HCHO(ads) → HCO(ads) + H(ads) on Ru(0001) with 2.9 nm⁻² of preadsorbed trimethylenemethane, 1.02 nm² cell, tmm: trimethylenemethane by r2SCAN+rVV10//rev-vdW-DF2 (remark: the same calculation in rev-vdW-DF2 missed its lab check on clean surfaces' barriers; any barrier to entering the layer is left out) => energy of the transition state relative to the gas-phase reactant -1.14 eV
CH3OH* decomposition to CH3O* + H* over Ir(211) in the presence of coadsorbed ethylcyclopentadienyl (EtCp) at 1.6 nm⁻², surface cell area 1.82 nm² by RPBE//rev-vdW-DF2 (remark: any barrier to entering the layer is left out) => energy of the transition state relative to the gas-phase reactant 0.37 eV
elementary step N2H4* → NH2NH* + H* on CH2CHCH2-covered Mo(321) with 2.7 preadsorbed CH2CHCH2 per nm², surface cell area 1.11 nm² by RPBE//rev-vdW-DF2 (remark: any barrier to entering the layer is left out) => energy of the transition state relative to the gas-phase reactant 0.27 eV